Simulation summary

According to PET-OMat-S (machine-learned potential), α-Rh2O3 (+2% (0001) biaxial strain) has a mean atomic volume of 11 Å³ per atom.

According to DFT-PBE, Na2TaNbS6 (P4/m, no. 83) (at a pressure of 6 GPa) has a lattice parameter along the a axis of 6.306 Å, a unit cell dimension c of 4.847 Å, a density of 4.412 g/cm3, an average distance from each atom to its closest neighbor of 2.474 Å and an average distance from the Na site to its 4 nearest neighbors of 2.780 Å.

According to r²SCAN+D3(BJ), PF5 (P6_3/mmc, no. 194) has a unit cell dimension c of 5.936 Å, a density of 2.811 g/cm3, an average distance from each atom to its closest neighbor of 1.557 Å, a minimum first-shell coordination distance d_min of P of 1.537 Å and a d_max from P to its first coordination shell of 1.597 Å. Experimentally, it has a = 5.563, c = 6.176 Å (hexagonal, frozen solid).

According to Stillinger-Weber (force field), Cd3Hg3SSe5 (P3m1, no. 156) has a B0 of 54 GPa.

According to DFT-r2SCAN, YAlSi2O7 (C2) (remark: doubtful: it includes the strain energy of another functional's geometry) has a formation enthalpy of -3.3 eV per atom.

According to DFT-PBEsol, Sr2CaMoO6 (Fm-3m) (at 2 GPa) has an effective mass of electrons of 0.81 mₑ.

According to PW91, hcp W has an electronic density of states near the Fermi level (within about 0.2 eV) of 1.019 states/eV per atom and a ⟨vF⟩ of 5.121 10⁵ m/s.

At the DFT-r2SCAN level, a freestanding sheet of SnTaVS6 (remark: doubtful: it includes the strain energy of another functional's geometry) shows a formation enthalpy of -0.8 eV per atom.